With r2SCAN, we obtain for an In atom (bonded to 6 O; 2.90 Å from the defect) (the lower in coupling of 2 such) at interstitial H (charge -1; as a hydroxyl; nearest metals In at 2.9 Å, In at 2.9 Å, In at 2.9 Å, In at 3.0 Å and In at 3.0 Å) in amorphous In2O3 (remark: such values missed their lab check, which had only other elements; a learned potential made the glass; it may ionize in a larger cell; metals trap two of the electrons, and in HSE06 such forms are almost never as stable as charge +1; includes a lasting rearrangement of the glass) a ¹¹⁵In quadrupolar coupling constant C_Q of -194 MHz and an EFG tensor asymmetry of 0.34. Calculations on the removal of one surface atom as SiF4(g) on (0001)-oriented β-Si₃N₄ whose surface, originally holding 6.0 F and 6.0 NH per nm², has lost 4.0 N/nm² and gained 3 F for every N lost (1.50 nm² cell) with r2SCAN+rVV10 (remark: not checked against measurements; a rebuilt layer, which a real surface needn't reach; an upper bound) yield a lowest-energy removal cost among the sites examined, any ligands taken off the surface of 0.83 eV. Calculations on a silicon vacancy defect complexed with hydrogen in an interstitial position in 4H-SiC (4H polytype, charge -2, spin 1/2, on the quasi-cubic site of Si, about C1 symmetry, nucleus: Si with 4 C at 1.84 to 1.90 Å, 1.84 Å from the atom with the most spin) with HSE06 (remark: the isotropic part lacks core polarization) yield a Si-29 contact hyperfine constant of 31.2 MHz and a b(²⁹Si) (A∥ = a + 2b) of 1.23 MHz. With B3LYP-D4/C-PCM, we obtain for the first transition state (TS1) for aqueous Ta-O scission in the Ta₂O₅ model cluster TaO(OH)₂-OTaO(OH)₂ by HF in the presence of H₃O⁺ (3 further explicit waters, etchant at 1 mol/L, its parts already together, a path on which the metal first binds the new group; at this point: Ta-F forms) a distance between the central Ta and the leaving O of 1.881 Å, a modulus of the imaginary frequency ωi of 126 1/cm, a length of the partially formed Ta-F bond of 2.912 Å and an angle between the forming bond and the leaving-group bond of 73 degrees. With r2SCAN with a full core hole, we obtain for an O atom (neighbours Ga at 1.87 Å (which has 4 O), Zn at 1.98 Å (4 O), Zn at 2.07 Å (4 O), In at 2.20 Å (6 O)) in amorphous phase of InGaZnO₄ (270 K/ps quench) (defect-free, quenched sample 1, 1 eV broadening, energy scale calibrated to ZnO's measured peak) (remark: not checked against measurements; a learned potential made the glass) an absolute height of the 1st of 2 peaks in the oxygen K-edge absorption spectrum of 0.95 Mb and an O K-edge absorption cross section at the 2nd of 2 peaks of 1.12 Mb. With r2SCAN with semicore states, we obtain for a Zn atom (bonded to 4 O at 2.02 to 2.11 Å) in a-InGaZnO (In:Ga:Zn = 1:1:4) (defect-free, quenched sample 4) (remark: such values missed their lab check; a learned potential made the glass) a zinc-67 quadrupolar coupling C_Q of 26.2 MHz. Calculations on the dissociation of an isolated CoClBr₂ molecule into CoClBr and Br⁻ upon capture of a free electron with r2SCAN-D4//ωB97X-D3(BJ) (remark: not checked against measurements) yield a thermochemical onset at 0 K of -1.26 eV. Calculations on gaseous MoCl3(OMe)⁻ (anion of: trichloro(methoxo)molybdenum) with ωB97M-V//ωB97X-D3(BJ) yield a ground-state multiplicity of 4. Calculations on the reaction CH3NH2* → CH3NH* + H* on Si-terminated TiSi(210) (axes b < c < a) with rev-vdW-DF2 (remark: this method missed its lab check) yield an activation energy from the adsorbed reactant of 1.19 eV and an ETS − E(gas-phase reactant) of -0.19 eV. Calculations on ZrO₂, tetragonal, S.G. P42/nmc, 3.12% of cation sites occupied by Te (stress-free, one quasi-random Zr31TeO64 cell) with r2SCAN+rVV10 yield an effective coordination number of Te of 4.8, a mean bond length around Te of 2.083 Å, an effective coordination number of Zr of 6.6, a mean bond length around Zr of 2.154 Å, an effective coordination number of O of 3.3 and a mean bond length around O of 2.152 Å. Calculations on an In atom (bonded to 5 O at 2.08 to 2.23 Å) (the lower in coupling of 2 such) in a-InGaZnO (In:Ga:Zn = 3:1:2) (defect-free, quenched sample 1) with LAK on r2SCAN geometries (remark: such values missed their lab check, which had only other elements; a learned potential made the glass) yield a ¹¹⁵In quadrupolar coupling constant C_Q of -129 MHz. Calculations on the reaction Ir(EtCp)(chd)* + O* → Ir(cyclo[CH2CHCHCHCHCH])(EtCp)* + OH* on Ir(111) precovered with 7.4 O per nm² (1.61 nm² cell, chd: 1,3-cyclohexadiene) with optB88-vdW//rev-vdW-DF2 (remark: the same calculation in rev-vdW-DF2 missed its lab check on clean surfaces' barriers; the barrier may be too high, as the path starts above the reactants' lowest state; it binds differently on the clean surface; the clean surface's cell may differ in width) yield a transition-state energy relative to that on the clean surface, both referenced to the gas phase of 0.27 eV. With r2SCAN ΔSCF on r2SCAN+rVV10 geometries, we obtain for an O atom (in C5HF6O2; bonded to C, and to Hf of the surface; one of 2 alike) of reacted hexafluoroacetylacetone (enol) (split into C5HF6O2 (on Hf) and H (on O)) on monoclinic HfO₂(1̄11) hydroxylated to 2.3 bridged and 2.3 terminal OH groups/nm² (coverage 0.76 per nm²) (remark: its lab check passed, but had no case like this; other products may be lower) an O 1s binding energy (referenced to the vacuum level of the adsorbate-free surface, calibrated to one measured line) of 537.23 eV, a XPS chemical shift of O 1s from the substrate component of 2.02 eV, an initial-state part of BE(O 1s) − BE(substrate O 1s) of 1.32 eV and a final-state contribution to the O 1s core-level shift relative to the substrate peak of 0.70 eV. Calculations on an isolated neutral Ar–Bi atom pair (lowest electronic state found, head-on collision, by centre-of-mass energy) with scalar-relativistic Hartree-Fock (remark: not checked against measurements) yield a minimum approach distance at an energy of 300 eV of 0.896 Å, a minimum approach distance at an energy of 1000 eV of 0.639 Å and a minimum approach distance at an energy of 3000 eV of 0.4452 Å. With r2SCAN, we obtain for a free-standing wire, 0.95 nm across and running along [110], of molybdenum silicide (MoSi₂) [I4/mmm] (24 atoms per repeat, as Mo8Si16) (remark: not checked against measurements; partly reconstructed from the ideal cut; magnetic here, unlike the bulk, perhaps spuriously) an energy ΔE above the bulk crystalline phase (T = 0 K) of 0.844 eV per atom and an energy relative to bulk, normalised to the nominal surface area (T = 0 K) of 2.40 J/m². Calculations on the reaction Ru(chd)(CO)* → Ru(CO)* + chd* on Ru(0001) (chd: 1,3-cyclohexadiene) with harmonic transition-state theory on rev-vdW-DF2 (remark: this method missed its lab check on barriers; close to its periodic image, so may depend on the cell's size; DFT didn't follow the whole path) yield a log10 k_fwd (s⁻¹) at 200 °C of 4.7, a log10 k_fwd (s⁻¹) at 300 °C of 6.2, a log10 k_fwd (s⁻¹) at 400 °C of 7.2 and a log10 of the backward rate constant in site⁻¹ s⁻¹ at 300 °C and unit coverages of 6.7. Calculations on the Σ15 (5-12)[11-2] symmetric tilt grain boundary in diamond-cubic Si with r2SCAN (remark: may depend on the cell's size) yield a radius of the largest sphere that contains no nucleus of 2.79 Å. Calculations on the reaction Ni(CH2CHCH2)Cp(g) + 2 SiH3Cl(g) → NiSi2(s) + 4 C2H2(g) + 3 H2(g) + 2 HCl(g) with CCSD(T) with measured sublimation enthalpies and rev-vdW-DF2's formation energy of the solid yield a ΔH_rxn(298 K) of 7.33 eV. With HSE06 on r2SCAN geometries, we obtain for an O atom (bonded to 2 Ga and 1 Zn; to 3 Ga and 1 Zn without the defect; 3.98 Å from the defect) at interstitial H (charge -1; as a hydroxyl; nearest metals Zn at 2.4 Å, Ga at 2.5 Å, Zn at 2.6 Å, Ga at 2.7 Å and Zn at 2.7 Å) in amorphous In-Ga-Zn oxide (In:Ga:Zn = 1:2:1) (remark: such values missed their lab check; a learned potential made the glass; it may ionize in a larger cell; metals trap two of the electrons, and in HSE06 such forms are almost never as stable as charge +1) a ¹⁷O NMR quadrupolar coupling parameter C_Q of 4.24 MHz. With PBE0-D3(BJ)//ωB97X-D3(BJ), we obtain for the product complex of the gas-phase reaction HfCpCl3 + SiH(OSiH3)3 → HfHCl3 + Si(OSiH3)3(cyclo[CHCHCHCHCH]) (singlet; second reactant: a molecular model of a hydride; surface modeled: silica) (remark: not checked against measurements) a H(298 K) − ΣH(free reactants, 298 K) of 93.5 kJ/mol. With ωB97M-V//ωB97X-D3(BJ), we obtain for the gas-phase ligand exchange GeH4 + SiH3N(CH3)2 → GeH3N(CH3)2 + SiH4 a κ_Eckart (highest TS, 100 °C) of 1.1, a κ_Eckart (highest TS, 200 °C) of 1, a κ_Eckart (highest TS, 300 °C) of 1 and a κ_Eckart (highest TS, 400 °C) of 1. Calculations on t-Hf₀.₅Zr₀.₅O₂:Mg (P42/nmc) with 3.12% Mg on the cation sublattice and 1.56% charge-compensating V_O on the O sublattice (stress-free, one quasi-random Zr16Hf15MgO63 cell) with r2SCAN+rVV10 yield an effective coordination number of Mg of 4.8, a mean bond length around Mg of 2.084 Å, an effective coordination number of Hf of 6.6, a mean bond length around Hf of 2.135 Å, an effective coordination number of Zr of 6.7 and a mean bond length around Zr of 2.155 Å. Calculations on bcc W(110) roughened by 0.25 monolayer of its own atoms on random lattice sites (mean of 2 samples, 114 Å² surface cell) with r2SCAN + Boltzmann transport (remark: this method missed its lab check) yield a 1 - p (0 for a specular surface) of 0.680, a dρ/d(1/t) per surface in the thick-film limit, averaged over transport directions of 9.89 μΩ cm nm, an excess resistivity × film thickness per surface, thick-film limit, for current flow along [001] of 12.69 μΩ cm nm and an excess resistivity × film thickness per surface, thick-film limit, for current flow along [11̄0] of 7.09 μΩ cm nm. Calculations on the reaction Si-H + H2O → Si-OH + H2 of one molecule with one Si-H bond in amorphous Si:H at 10 at.% H concentration (cell composition H₁₂Si₁₀₈) (at one 1.49 Å bond picked as typical, with the attacked Si bonded to H at 1.49, H at 1.49, Si at 2.34 and Si at 2.36 Å, and the leaving H to 1 Si, at the transition state) with r2SCAN+rVV10 (remark: a learned potential made the glass) yield an imaginary-mode wavenumber with the rest of the host held rigid of 1234 1/cm, a distance of the departing hydrogen atom from the attacked silicon atom of 1.73 Å, a distance between the attacked Si and the O of the molecule of 1.83 Å, a d(O_molecule–H_transferred) of 1.15 Å and an internuclear distance r between the leaving and transferred H atoms of 1.14 Å. With r2SCAN+rVV10, we obtain for a free-standing θ-Al₂O₃(001) slab (C2/m) with 6 cation layers (indexed on a 11.8 × 2.9 × 5.6 Å cell, in-plane lattice relaxed, with areas as cut, bare) (remark: not checked against measurements; the film left that phase as it relaxed, and what it became depends on the search) an average bond length of 2-fold coordinated surface O of 1.69 Å, an average net atomic charge (Bader) of surface oxygen with 2 cation neighbors of -1.60 e, an average bond length of 3-fold coordinated surface O of 1.78 Å and an average net atomic charge (Bader) of surface oxygen with 3 cation neighbors of -1.67 e. With r2SCAN+rVV10, we obtain for a 5-layer stack of BN in Ab Ca Bc Cb Bc stacking (sites lettered from the bottom, anions in capitals) (remark: not checked against measurements) an interlayer binding energy per unit area per interface of 21.45 meV/Å², an electrostatic potential of the top vacuum region relative to the bottom one of -244.8 mV and a 2D sheet polarization normal to the plane (positive toward the top) of -2.168 pC/m. With r2SCAN, we obtain for an O atom (bonded to 2 In and 1 Ga; 3.25 Å from the defect) at an O vacancy holding one H (charge +1; as H on metal; the missing O was bonded to 1 In, 1 Ga and 2 Zn; nearest metals In at 2.0 Å, Zn at 2.3 Å, Zn at 2.4 Å, Ga at 2.7 Å and Zn at 3.5 Å) in a-InGaZnO (In:Ga:Zn = 1:1:2) (remark: not checked against measurements; a learned potential made the glass; includes a lasting rearrangement of the glass; without the cell's charged background, about 0.2 eV higher per unit of positive charge; with the core hole its sign may differ) an initial-state O 1s core-level shift (CLS) from the mean O binding energy in the defect-free film of 0.03 eV and an initial-state O 1s core-level shift (CLS) from the same atom's binding energy in the pristine structure of -0.07 eV. With ωB97M-V/SMD//B3LYP-D4, we obtain for Si-O scission by HF(aq) in Si(OH)₃-OTi(OH)₃ (Ti silicate cluster) (3 further explicit waters, etchant at 1 mol/L, associative path) (remark: this method missed its lab check; includes the metal's uptake of water; the metal may hold too few waters; forms with a further bridge, which can be much lower, were left out) an electronic energy change from the isolated reactants to the product complex of -55.4 kJ/mol. Calculations on an O atom (bonded to 3 In; 3.04 Å from the defect) at an O vacancy (charge 0; the missing O was bonded to 4 In; nearest metals In at 2.0 Å, In at 2.0 Å, In at 2.5 Å, In at 3.0 Å and Zn at 3.4 Å) in a-InGaZnO (In:Ga:Zn = 10:1:1) with r2SCAN (remark: such values missed their lab check; a learned potential made the glass; it may ionize in a larger cell) yield a ¹⁷O NMR quadrupolar coupling parameter C_Q of 4.10 MHz and an EFG tensor asymmetry of 0.04. Calculations on As substituting for Te in free-standing monolayer 2H-MoTe₂ with dielectric-dependent range-separated hybrid r2SCAN (remark: a charge is only barely stable) yield a ground-state charge for electron chemical potential at midgap of -1 e, an upper limit of the stable charge-state range of 1 e and a minimum stable defect charge q_min of -1 e. With PBEsol on HSE06 geometries, we obtain for carbon in an interstitial position in monoclinic ZrO₂ (charge +1, spin 1/2, about C1 symmetry, nucleus: Zr with 7 O at 2.04 to 2.26 Å, 3.02 Å from the atom with the most spin) (remark: this charge is never the stable one) a quadrupolar coupling constant of ⁹¹Zr of -15.4 MHz and a spin density integrated over the atom's Voronoi cell of 0.021 electrons. Calculations on the reaction Sn* + 2 BF3(g) → [2 B in Sn's place, with 2 F adsorbed]* + SnF4(g) at a top Sn atom (originally bonded to 5 O) on SnO₂ (rutile, P4₂/mnm, clean (110) surface) (1.29 nm² cell) with HSE06-D3(BJ)//r2SCAN+rVV10 (remark: not checked against measurements; sensitive to the slab's thickness; the new atom lies far from the old one's site) yield a reaction energy ΔE of the surface conversion of 1.30 eV.